Calculated properties

AlH$_2$(acac)(a) → AlH$_2$(a) + acac(a) on platinum(111), acac: acetylacetonate by harmonic transition-state theory on r2SCAN+rVV10//rev-vdW-DF2 (remark: the same calculation in rev-vdW-DF2 missed its lab check on barriers; a bond is so stretched that an adsorbate may be little more than its pieces; the path may rise further; only an estimate, as no saddle converged; further bonds break past the saddle) → 300 °C reverse rate constant per site at unit coverages, log10(k/s⁻¹) -1.4
the reaction RhCl(PF3)2* + Al* → Rh(PF3)2* + AlCl* on Rh(100) by harmonic transition-state theory on rev-vdW-DF2 (remark: this method missed its lab check on barriers; a ligand is bound by another atom than usual; the barrier may be far too high, as the path may not begin at the reactant's lowest pose) → 300 °C reverse rate constant per site at unit coverages, log10(k/s⁻¹) 4.6
SiH$_2$I–I bond-breaking step SiH$_2$I$_2$* → SiH$_2$I* + I* on Si-terminated TaSi$_2$(10$\bar{1}$2) with 3.9 N(CH$_3$)$_2$ nm⁻² preadsorbed, 1.53 nm² cell by harmonic transition-state theory on rev-vdW-DF2 (remark: this method missed its lab check on clean surfaces' barriers; the surface itself rearranges; the layer rearranges into a higher form than its reference, and a lower one may exist; an adsorbed state may be short-lived; only an estimate, as no saddle converged) → 300 °C reverse rate constant per site at unit coverages, log10(k/s⁻¹) -0.8
the reaction Si2H6* + F* → SiH3SiH2* + HF* on Si-terminated tetragonal MoSi2(112) precovered with 14.5 F per nm², 1.24 nm² cell by harmonic transition-state theory on RPBE//rev-vdW-DF2 (remark: the surface itself rearranges; an adsorbed state may be short-lived; the layer rearranges into a higher form than its reference, and a lower one may exist; the layer has a lower arrangement that the search missed; the barrier may be too high, as the path starts above the reactants' lowest state; may include a further rebuilding of the surface) → 300 °C reverse rate constant per site at unit coverages, log10(k/s⁻¹) -2.8
reaction Ir(MeCp)(chd)* + O* → Ir(cyclo[CH2CHCHCHCHCH])(MeCp)* + OH* on Ir(111), chd: 1,3-cyclohexadiene by harmonic transition-state theory on RPBE//rev-vdW-DF2 (remark: an adsorbate's ring lies on the surface, and has nearly left its metal) → 300 °C reverse rate constant per site at unit coverages, log10(k/s⁻¹) 0.0
the reaction Al(CH3)2* + RuCl2(CO)3* → Al(CH3)2Cl* + RuCl(CO)3* on Ru(0001) by harmonic transition-state theory on RPBE//rev-vdW-DF2 (remark: a ligand is bound by another atom than usual; only an estimate, as no saddle converged) → 300 °C reverse rate constant per site at unit coverages, log10(k/s⁻¹) 8.2
*HCOOH → *HCOO + *H on (CH$_3$)$_3$CN*-precovered Mo(321), 3.0 (CH$_3$)$_3$CN* nm⁻², 1.67 nm² cell by harmonic transition-state theory on optB88-vdW//rev-vdW-DF2 (remark: the same calculation in rev-vdW-DF2 missed its lab check on clean surfaces' barriers; the layer rearranges into a higher form than its reference, and a lower one may exist; the layer has a lower arrangement that the search missed; counts from the reactant's rearranged layer; the search may have missed a lower arrangement of the layer) → 300 °C reverse rate constant per site at unit coverages, log10(k/s⁻¹) -7.4
Si$_3$H$_8$* dissociating to SiH$_3$SiHSiH$_3$* + H* on Ni/Si-terminated NiSi(111) at 1.3 iPr-amd/nm², 1.54 nm² cell, iPr-amd: N,N'-diisopropylacetamidinate by harmonic transition-state theory on r2SCAN+rVV10//rev-vdW-DF2 (remark: the same calculation in rev-vdW-DF2 missed its lab check on clean surfaces' barriers; an adsorbed state may be short-lived; a lower path, on which other bonds change too, may exist) → 300 °C reverse rate constant per site at unit coverages, log10(k/s⁻¹) -3.1
reaction Zr(CH3)* + H* → Zr* + CH4* on Al-terminated D023-ZrAl3(110) by harmonic transition-state theory on RPBE//rev-vdW-DF2 (remark: the saddle is only one stage's, and another may be higher; DFT didn't follow the whole path) → 300 °C reverse rate constant per site at unit coverages, log10(k/s⁻¹) 8.2
AlI$_3$* + NiCl$_2$* → AlClI$_3$* + NiCl* on Ni$_2$Al$_3$(10$\bar{1}$1) (Al termination) by harmonic transition-state theory on rev-vdW-DF2 (remark: this method missed its lab check on barriers; an adsorbate has partly split; further bonds break past the saddle) → 300 °C reverse rate constant per site at unit coverages, log10(k/s⁻¹) 5.4
reaction Si3H8* → SiH3SiH2* + SiH3* on Ru/Si-terminated CsCl-type RuSi(110) precovered with 6.2 CO per nm², 0.97 nm² cell by harmonic transition-state theory on RPBE//rev-vdW-DF2 (remark: the barrier may be too high, as the path starts above the reactants' lowest state; the saddle has no imaginary mode on a rigid slab; the surface itself rearranges) → 300 °C reverse rate constant per site at unit coverages, log10(k/s⁻¹) -5.2, common logarithm of the reaction probability per surface collision from the gas phase at 300 °C, layer blocking not included -20.2
H$_2$O$_2$(a) → 2 OH(a) over W(110) by harmonic transition-state theory on rev-vdW-DF2 (remark: this method missed its lab check on barriers; no saddle, as the path falls straight to the products; a reactant or product has no intact minimum) → 300 °C reverse rate constant per site at unit coverages, log10(k/s⁻¹) -30.0
Si$_3$H$_8$(ads) → SiH$_3$SiHSiH$_3$(ads) + H(ads) on NbSi$_2$(10$\bar{1}$2) (Si termination, Cl precoverage 9.1 nm⁻²), 1.53 nm² cell by harmonic transition-state theory on RPBE//rev-vdW-DF2 (remark: the surface itself rearranges; the layer rearranges into a lower form than its reference; the layer rearranges into a higher form than its reference, and a lower one may exist; the layer has a lower arrangement that the search missed; the barrier may be too high, as the path starts above the reactants' lowest state; the search may have missed a lower arrangement of the layer; may include a further rebuilding of the surface) → 300 °C reverse rate constant per site at unit coverages, log10(k/s⁻¹) -4.1
reaction Cu(cyclo[CH2CH2CHCHCH2CHCHCH])(hfac)* → Cu(hfac)* + cyclo[CH2CH2CHCHCH2CHCHCH]* on Al/Cu-terminated θ-CuAl2(101), hfac: hexafluoroacetylacetonate by harmonic transition-state theory on rev-vdW-DF2 (remark: this method missed its lab check on barriers) → 300 °C reverse rate constant per site at unit coverages, log10(k/s⁻¹) 6.2
reaction H2* → 2 H* on Si-terminated MnP-type RhSi(011) (axes b < a < c) precovered with 8.8 Cl per nm², 1.58 nm² cell by harmonic transition-state theory on RPBE//rev-vdW-DF2 → 300 °C reverse rate constant per site at unit coverages, log10(k/s⁻¹) 7.9, common logarithm of the reaction probability per surface collision from the gas phase at 300 °C, layer blocking not included -4.4
the reaction SiH3Cl* → SiH2Cl* + H* on Si-terminated CoSi2(111) precovered with 5.4 Co per nm², 1.12 nm² cell by harmonic transition-state theory on rev-vdW-DF2 (remark: this method missed its lab check on clean surfaces' barriers; DFT didn't follow the whole path) → 300 °C reverse rate constant per site at unit coverages, log10(k/s⁻¹) 10.1, log10 of the reactive sticking coefficient at 300 °C 0.0
decomposition of chemisorbed or physisorbed RuH(PF$_3$) to surface-bound Ru(PF$_3$) and H on Al/Ru-terminated RuAl(110) by harmonic transition-state theory on r2SCAN+rVV10//rev-vdW-DF2 (remark: the same calculation in rev-vdW-DF2 missed its lab check on barriers; the barrier may be far too high, as the path may not begin at the reactant's lowest pose; the slab's lower magnetic state isn't used) → 300 °C reverse rate constant per site at unit coverages, log10(k/s⁻¹) 11.0
the reaction Hf(cyclo[CCHCHCHCH])(Cp)* → Hf(cyclo[CCHCHCHCH])* + (Cp)* on Hf/N-terminated HfN(100) by harmonic transition-state theory on rev-vdW-DF2 (remark: this method missed its lab check on barriers; a lower minimum than the products' lies just after the saddle; DFT didn't follow the whole path) → 300 °C reverse rate constant per site at unit coverages, log10(k/s⁻¹) 7.9
the reaction Co(EtCp)* → Co(cyclo[C(CHCH3)CHCHCHCH])* + H* on Co(0001) by harmonic transition-state theory on r2SCAN+rVV10//rev-vdW-DF2 (remark: the same calculation in rev-vdW-DF2 missed its lab check on barriers; an adsorbate's ring lies on the surface, and has nearly left its metal; the barrier may be too low, as DFT didn't follow the whole path) → 300 °C reverse rate constant per site at unit coverages, log10(k/s⁻¹) 5.1
reaction Al(C2H5)(Cp)* → Al(C2H5)* + (Cp)* on Al-terminated NiAl(100) by harmonic transition-state theory on rev-vdW-DF2 (remark: this method missed its lab check on barriers) → 300 °C reverse rate constant per site at unit coverages, log10(k/s⁻¹) 0.4
elementary step SiHCl$_3$(ads) → SiHCl$_2$(ads) + Cl(ads) on CO-precovered (5.7 nm⁻²) δ-Ni$_2$Si(100) with Ni termination, indexed in the b < a < c setting, 1.05 nm² cell by harmonic transition-state theory on optB88-vdW//rev-vdW-DF2 (remark: the same calculation in rev-vdW-DF2 missed its lab check on clean surfaces' barriers; the layer rearranges into a higher form than its reference, and a lower one may exist; the saddle has no imaginary mode on a rigid slab; the barrier may be too low, as DFT didn't follow the whole path) → 300 °C reverse rate constant per site at unit coverages, log10(k/s⁻¹) 2.4
reaction TaH2Cp2* → TaH2(Cp)* + (Cp)* on N-terminated ε-TaN(10-11) by harmonic transition-state theory on RPBE//rev-vdW-DF2 → 300 °C reverse rate constant per site at unit coverages, log10(k/s⁻¹) -0.5
surface reaction SiH$_3$Cl* → SiH$_2$Cl* + H* over IrSi(011), Si-terminated, axes b < a < c, with a preadsorbed Ir density of 19.1 per nm², 1.57 nm² cell by harmonic transition-state theory on RPBE//rev-vdW-DF2 (remark: an adsorbed state may be short-lived; the saddle is mainly another motion than the bond's breaking) → 300 °C reverse rate constant per site at unit coverages, log10(k/s⁻¹) -4.1
N(CH$_3$)$_2$(ads) → CH$_3$NCH$_2$(ads) + H(ads) on Al$_3$Ti(110) (Al termination, C precoverage 11.4 nm⁻²), 1.4 nm² cell by harmonic transition-state theory on rev-vdW-DF2 (remark: this method missed its lab check on clean surfaces' barriers; the surface itself rearranges; the barrier may be too high, as the path starts above the reactants' lowest state; may include a further rebuilding of the surface) → 300 °C reverse rate constant per site at unit coverages, log10(k/s⁻¹) 6.7